Simulation summary

| Formula | Space group | Functional | Crystal density [g/cm^3] | Cohesive energy [eV per atom] | Density of states at the Fermi level [per eV per atom] |
|---|---|---|---|---|---|
| As2Ru2Sr | I4/mmm, tetragonal | r²SCAN | 7.34 | 4.79 | 0.325 |